[WC] ZrAl2SrO6 (space group R32): calculated band gap = 3.49 eV
[HSE06@PBE] GeSi3O8 (space group C2), (001) plane strained biaxially by +2%, remaining dimensions unchanged: calculated band gap = 6.76 eV